Simulation summary

* bare α-Al2O3(0001), O atom (bonded to O and Al of the surface) of adsorbed atomic O, coverage 0.73 per nm²: r²SCAN+rVV10 d(O–O) to the surface 1.53 Å, distance from adsorbate O to the bonded surface Al atom 1.77 Å, height along the surface normal, measured from the adsorbate-free slab's topmost heavy atom 1.3 Å
* monoclinic InGaZnO<sub>4</sub> (P2/m, no. 10), oxygen–tungsten defect pair (O<sub>i</sub>–W<sub>In</sub>), Ga and Zn ordered in rows, charge +3, C1 symmetry: PBEsol at r²SCAN's lattice (remark: further local modes may be missing) d(O–O) at the defect 1.420 Å
* O-precovered Ru(0001) (0.25 ML, hcp sites, 2×2), O atom (in O2; bonded to O, and to 2 Ru of the surface) of reacted O3 (split into O (on Ru) and O2 (on Ru)), coverage 0.99 per nm²: r²SCAN+rVV10 (remark: other products may be lower) O–O bond length 1.43 Å, minimum O–Ru bond distance to the substrate 2.09 Å, largest O(adsorbate)–Ru(surface) bond distance 2.10 Å, height along the surface normal, measured from the adsorbate-free slab's topmost heavy atom 0.5 Å
* adsorbate-free Rh (111) facet, O atom (bonded to 2 O, and to Rh of the surface) of intact adsorbed O3, coverage 1.01 per nm²: r²SCAN+rVV10 (remark: at best metastable, as a reacted form is lower) O–O bond length 1.45 Å, distance from adsorbate O to the bonded surface Rh atom 2.16 Å, height along the surface normal, measured from the adsorbate-free slab's topmost heavy atom 2.0 Å